{"compound": "ThPt3", "space_group": "Pm-3m", "method": "DFT (LDA)", "formation energy per atom [eV atom⁻¹]": -1.1}
{"compound": "scandium orthoaluminate", "space_group": "R3m, rhombohedral", "experiment": "ScAlO3 (Pnma): longitudinal speed of sound 9.25 km/s (polycrystal, bulk density 4.15 g/cm3); ScAlO3 (perovskite, Pnma): transverse speed of sound 5.72 km/s (isotropic aggregate value)", "method": "DFT-PBE", "C13 [GPa]": 137.5, "C33 [GPa]": 290.6, "C44 [GPa]": 121.4, "Poisson's ratio νH in the Hill approximation": 0.288, "longitudinal wave speed cL in a polycrystal [km/s]": 9.244, "transverse acoustic velocity vT in polycrystalline form [km/s]": 5.045}
{"compound": "lead(II) zirconate", "space_group": "P4mm, tetragonal", "system": "-2.25% biaxial strain in the (001) plane", "method": "PET-MAD-S 1.6 (machine-learned potential)", "remark": "without LO-TO splitting", "highest phonon wavenumber at q = 0 (without LO–TO splitting) [cm^-1]": 586}
{"compound": "Li4TaCo3O8", "space_group": "R-3m, rhombohedral", "method": "DFT-PBEsol", "largest on-site spin moment [Bohr magnetons]": 2.671}
{"compound": "barium monosulfide", "space_group": "P63/mmc, hexagonal", "experiment": "BaS (NaCl structure, Fm-3m): smallest direct gap 3.94 eV (2 K, at X)", "method": "HSE06@PBE", "calculated minimum direct band gap [eV]": 3.352}
{"compound": "AuCuSn2", "space_group": "P-3m1", "method": "LAK", "mean density of states in a window of roughly ±0.2 eV centred on EF [states/eV per atom]": 0.290, "⟨vF⟩ [10⁵ m/s]": 12.15}
{"compound": "SnGeTe2", "space_group": "P4/nmm", "method": "rev-vdW-DF2", "remark": "doubtful", "mean density of states in a window of roughly ±0.2 eV centred on EF [states/eV per atom]": 0.448}
{"compound": "Co3Pd", "space_group": "R-3m, rhombohedral", "system": "-3% biaxial strain in the (0001) plane", "method": "DFT (LDA)", "mean density of states in a window of roughly ±0.2 eV centred on EF [states/eV per atom]": 1.089, "⟨vF⟩ [10⁵ m/s]": 3.154, "electron spin polarization in an energy window around EF [%]": -65.52, "largest on-site spin moment [Bohr magnetons]": 1.660}